Calculated properties

Crystal  Symmetry  Theory  Remark  Volume per atom [Å3/atom]
Fe3Pt2Ni  C2/m  DFT-PBEsol  -  13
FeIr2Ni8  C2/m  DFT-PBEsol  -  11
BaNi2Ge  P6_3/mmc  DFT-r2SCAN  -  21
Zn2OSe  I-42d  SevenNet-l3i5 (machine-learned potential)  -  17
Cs2InBr4Cl  I4mm  DFT-r2SCAN  -  41
AlSiCN  P3m1  DFT-PBEsol  -  10
ordered CoGe1.5Si0.5  Aem2  DFT-PBEsol  -  14
Hf2Zr3C2N3  I4/mmm  PET-OMat-S (machine-learned potential)  -  12
Ca2HfO4  Pbam  DFT-r2SCAN  -  13
Co2Ni4Cu3Pt  C2  EAM (force field)  -  11
HgTeCl  P-1  HSE06+D3  -  32
ordered In0.25Al0.75P0.5Sb0.5  R3m  DFT-PBEsol  -  26
SrMg5SeS5  P1  DFT-r2SCAN  -  20
Cs2LiSb  Cmcm  DFT-PBEsol  -  42
LiAgSb2O4  Pm  SevenNet-l3i5 (machine-learned potential)  doubtful: it relaxed to a cell whose proportions differ from the given one's by over 8%  17
CsRb2Ag3As2  R-3m  PET-OMat-S (machine-learned potential)  -  33
CaMg2CdTe2Se2  I4/mmm  DFT (LDA)  -  24
SbPTe3  C2/m  r2SCAN+D3(BJ)  -  30
CdZnPbGeAs4  I-4  PET-OMAD-S (machine-learned potential)  -  26
OsBiSe  P2_1/c  HISS  -  21
Cu2AsCl  P3m1  PET-OMat-S (machine-learned potential)  -  18
CsRbH2BrCl3  C2  DFT-PBEsol  -  29
Z-phase TaCrN  -  MACE-MPA-0 (machine-learned potential)  -  11
TaWMo4RuIr  Pmm2  DFT (LDA)  -  15